| Compound | Symmetry | System | Method | Remark | Result | experiment |
|---|---|---|---|---|---|---|
| tetragonal In4Rh5Mn(101) surface | #123 | 6.2 Å film | HSE06 | - | DOS within ~0.2 eV of EF 0.274 states/eV per atom; degree of spin polarisation around EF -10.61 %; maximum local spin moment 4.264 Bohr magnetons | - |
| monoclinic Al4Cu2Ti3(001) surface | #12 | 13.5 Å film | optB88-vdW | - | work function φ 4.44 eV | - |
| ZnTa2O6 | P42/mnm | (001) surface, 18.3 Å film | HSE06 | - | calculated lowest direct bandgap 4.054 eV | bulk ZnTa2O6 (Pbcn): band gap 4.36 eV |
| V3Ni | Pm-3n | Cd substituting for Ni, 1 in 8 | r2SCAN+rVV10 | - | DOS within ~0.4 eV of EF 1.278 states/eV per atom | - |
| orthorhombic PtNiAgO4 | #74 | - | r2SCAN | - | a 5.767 Å; b lattice parameter 6.334 Å; unit cell dimension c 8.986 Å | - |
| orthorhombic SnTi3(010) surface | - | 5.2 Å film | HSEsol | - | calculated band gap 0.00 eV | - |
| orthorhombic Al5Ru6P | #71 | neutral V_Ru (next to 7 Al, 1 P and 6 Ru), 24-atom cell | HSE06 | - | DOS within ~0.4 eV of EF 0.259 states/eV per atom | - |
| rhombohedral Au2GeSb(11-20) surface | #166 | 5.9 Å film | PBEsol | - | γ_surf 0.73 J/m² | - |
| CaSc2Pd2 | P4/mbm | neutral Pd interstitial, 30-atom cell | HSE06 | - | DOS within ~0.4 eV of EF 0.576 states/eV per atom | - |
| tetragonal Ni3Pt(100) surface | #139 | 3.6 Å film | r2SCAN+rVV10 | - | DOS within ~0.2 eV of EF 1.200 states/eV per atom; degree of spin polarisation around EF -70.98 %; maximum local spin moment 0.989 Bohr magnetons | - |
| cubic AlTiSr2O6 | #225 | neutral V_Sr, 40-atom cell | HSE06 | - | DOS within ~0.4 eV of EF 0.456 states/eV per atom | - |
| Au3Al2 | Pnma | - | r2SCAN | doubtful | DOS within ~0.4 eV of EF 0.213 states/eV per atom | - |